DFT results

An O atom (neighbours Zn at 1.95 Å (which has 4 O), In at 2.18 Å (5 O), In at 2.21 Å (4 O), In at 2.26 Å (5 O); 3.16 Å from the defect) at an O vacancy (charge +1; the missing O was bonded to 2 In and 1 Zn; nearest metals In at 1.9 Å, In at 2.2 Å, Zn at 2.5 Å, Ga at 3.4 Å and Ga at 3.6 Å) in amorphous InGaZnO4 was studied in LAK on r2SCAN geometries (remark: not checked against measurements; a learned potential made the glass; this form is never the stable one in HSE06), where its isotropic ¹⁷O hyperfine coupling equals -36.5 MHz, its principal ¹⁷O hyperfine value (smallest in size) equals -29.4 MHz, its principal ¹⁷O hyperfine value (middle in size) equals -29.6 MHz and its principal ¹⁷O hyperfine value (largest in size) equals -50.5 MHz.